Simulation summary

CoSi2 in Fm-3m, P trapped at a vacancy of Co, P next to 8 Si, including the vacancy's formation, P taken from PH3 with release of H2, removed Co referred to the pure element; r2SCAN meta-GGA (remark: not checked against measurements); solution energy without ZPE correction: 1.45 eV; E_sol (with ZPE): 1.26 eV